Simulation summary

According to HSE06, aluminum-site bismuth in rhombohedral AlF₃ has a free-to-bound emission linewidth at 300 K (electron capture in charge state +1) of 0.90 eV.

According to DD-RSH-CAM, hafnium-site rhodium in ordered Hf₀.₅Zr₀.₅O₂ (Cmmm, No. 65) has a free-to-bound emission linewidth at 300 K (electron capture in charge state 0) of 0.68 eV.

At the HSE06 level, cadmium-site copper in ordered Mg₀.₇₅Cd₀.₂₅Te (P4̄3m, No. 215) (an ordered alloy) (remark: this method missed its lab check on levels) shows a free-to-bound emission linewidth at 300 K (electron capture in charge state 0) of 0.28 eV.

According to HSE06, magnesium-site iridium in ordered Mg₀.₂₅Zn₀.₇₅Se (P4̄3m, No. 215) (an ordered alloy) has a free-to-bound emission linewidth at 300 K (electron capture in charge state +1) of 0.36 eV.

At the HSE06 level, indium-site sodium in ordered In₀.₅Al₀.₅P (P4̄m2, No. 115) shows a free-to-bound emission linewidth at 300 K (electron capture in charge state -1) of 0.25 eV.

At the DD-RSH-CAM level, gallium-site gold in zincblende GaP (F4̄3m, No. 216) (remark: may be too deep) shows a PL FWHM (300 K, hole capture, initial charge -2) of 0.22 eV.

According to HSE06, selenium-site bismuth in ordered GeSe₀.₂₅S₀.₇₅ (P1̄, No. 2) (an ordered alloy) (remark: a charge may not be stable; not checked against measurements) has a free-to-bound emission linewidth at 300 K (electron capture in charge state 0) of 0.28 eV.

At the DD-RSH-CAM level, P on Ga's site in luzonite Ga3AlAs4 (P-43m) (an ordered alloy) shows a PL FWHM (300 K, hole capture, initial charge 0) of 0.22 eV.

At the DD-RSH-CAM level, zinc-site hafnium in ordered Mg₀.₅Zn₀.₅Se (P4̄m2, No. 115) (an ordered alloy) shows a PL FWHM (300 K, hole capture, initial charge +1) of 0.36 eV.

At the HSE06 level, Ir on Cd's site in wurtzite CdS (P63mc) shows a free-to-bound emission linewidth at 300 K (electron capture in charge state +1) of 0.38 eV.

According to DD-RSH-CAM, indium-site palladium in ordered In₀.₂₅Al₀.₇₅As (P4̄3m, No. 215) (an ordered alloy) has a free-to-bound emission linewidth at 300 K (electron capture in charge state 0) of 0.25 eV.

At the DD-RSH-CAM level, interstitial Fe in zinc-blende ZnS (F-43m) (remark: a lower state may be missing; this method missed its lab check on levels) shows a PL FWHM (300 K, hole capture, initial charge +1) of 0.40 eV.